Calculated properties

1. ThIrSi3 in I4mm, neutral Si-on-Ir antisite, 25-atom cell: HSE12 N(E) within ~0.4 eV of EF 0.307 states/eV per atom
2. trigonal Hf2Nb4CN5 in P3m1, neutral nitrogen vacancy (site 1 of 5), 48-atom cell, from the pure elements: r2SCAN+SOC ΔEf 2.77 eV
3. Ti5Sb in Cmmm, (010) surface, 6.5 Å film: SCAN+rVV10 (remark: doubtful: it includes the strain energy of another functional's geometry) specific surface energy 2.39 J m-2
4. Pt2Se3Te in Pm, sheet, 2 layers: HSE12s (remark: doubtful: this k-mesh is coarse for a metal) electron affinity (EA) 4.16 eV
5. rhombohedral HfTi4C2N3 in R3m, zirconium dopant on a titanium site (site 3 of 4), 1 in 16: GGA-PBEsol N(E) within ~0.4 eV of EF 0.325 states/eV per atom
6. orthorhombic LaZn2GaGe (010) in Imm2, 4.3 Å film: LDA calculated band-gap energy 0.00 eV
7. tetragonal CaSc2Pt3 in P4/mmm: r²SCAN N(E) within ~0.4 eV of EF 0.480 states/eV per atom
8. B3 beryllium selenide, silver dopant on a beryllium site, 1 in 27: GGA-PBEsol energy of substitution 2.74 eV